Computed values

With r2SCAN+rVV10 with HSE06 band edges, we obtain for the $\mathrm{Cu_{i}}$ defect in ScI$_{3}$ (space group R$\bar{3}$) (in the growth limit that most favours this defect) (remark: further charges may be stable) a formation energy with Fermi level at valence band top (charge +2) of -0.74 eV, a formation energy with Fermi level at valence band top (charge +1) of -0.57 eV and a formation energy with Fermi level at valence band top (charge 0) of 1.88 eV. Calculations on the (1 0 1) Mg$_{4}$In$_{2}$N surface (space group I4$_{1}$/amd) (top layer Mg, then MgN, Mg and In) with r2SCAN meta-GGA yield a tensile surface stress averaged over directions of 1.0 N/m. With r2SCAN meta-GGA, we obtain for the (0 1 0) orthorhombic CuS surface (top layer Cu, then S, 2 Cu and 4 S) an outer atoms move out from slab middle (Cu) of -1.44 Å. Calculations on the $\mathrm{Ba_{Rb}}$ defect in RbNbO$_{3}$ (space group P4mm) (in the growth limit that most favours this defect) with r2SCAN with HSE06 band edges yield a formation energy with Fermi level in mid gap of -1.09 eV. With r2SCAN with HSE06 band edges, we obtain for F on O's site in RbZn(HSeO3)2Cl (space group P2/c) (site 4g at 0.03 0.22 0.93) a unpaired electrons (charge +1) of 0.00, a unpaired electrons (charge 0) of 1 and a unpaired electrons (charge -1) of 0.00. With r2SCAN meta-GGA, we obtain for the Ga–Sr antisite pair in SrGa$_{2}$S$_{4}$ (space group Cccm) (charge: 0) (remark: ends as another defect, in which an exchanged atom lies far from the site that it was given) an energy to exchange two nearby atoms of 4.54 eV. Calculations on the (1 0 1) RhIr$_{3}$ surface (space group I4/mmm) (top layer Rh, then Ir and, on the other side, top layer Ir, then Ir and Ir) with r2SCAN meta-GGA yield a mean surface energy of 3.13 J/m² and a mean tensile surface stress averaged over directions of 3.3 N/m. With r2SCAN+rVV10, we obtain for the $\mathrm{V_{Zr}}^{0}$ defect in Zr$_{5}$Te$_{6}$ (space group P$\bar{3}$m1) (Wyckoff site 6g, x = 0.3, y = 0, z = 0, zirconium-rich environment) a unrelaxed formation energy of 1.63 eV and a change of net moment of 0.0 μB. Calculations on CrSeI (space group Cmcm) with r2SCAN+rVV10 yield a nearest neighbours (Cr–Se) of 2.53 Å and a nearest neighbours (Cr–I) of 2.72 Å. Calculations on the $\mathrm{O_{As}}$ defect in Ba$_{2}$CaAl$_{2}$As$_{4}$ (space group C2/m) (4i site, fractional coordinates 0.47, 0, 0.25, growth regime where this defect forms most readily) with r2SCAN+rVV10 with HSE06 band edges yield a formation energy with Fermi level at valence band top (charge +1) of 0.70 eV and a formation energy with Fermi level at valence band top (charge 0) of 1.52 eV. Calculations on a H interstitial defect in BaHfSi₃O₉ (space group P6̄c2) (in the growth that favours it most) with r2SCAN with HSE06 band edges yield a formation energy with Fermi level in mid gap of 1.24 eV. With HSE06 hybrid DFT, we obtain for Al on Hf's site next to Si on Hf's site in monoclinic HfO2 (space group P21/c) (remark: some electrons of Al_Hf–Si_Hf(-3) may be the host's own; shallow levels aren't counted) a lowest stable charge of -3 e.